Computed values

Task: estimate the PBEsol result for the band of the bend of OH bonded to Si (the 2nd highest in wavenumber of 3 such; one mode per cell) at the reacting site after the step O-H* + Si(nPr)(OMe)3 → O-Si(OMe)3* + C3H8 on OH-terminated α-cristobalite SiO2(101) with 4.9 single Si-OH groups per nm² (1.6 nm² supercell) (remark: not checked against measurements; the product may have lower forms; rough, from few k-points).
Answer: IR band intensity per simulation cell (sum over both field directions parallel to the surface) 61 km/mol